Calculated properties

| formula | space group | system | theory | result |
|---|---|---|---|---|
| RhPtGe2 | Pmn21 | (010) surface, 11.1 Å film | mBEEF | work function 4.9 eV |
| CoRh7Al8 | Cmmm | middle pair | HISS | density of states within about 0.4 eV of the Fermi level 0.183 states/eV per atom |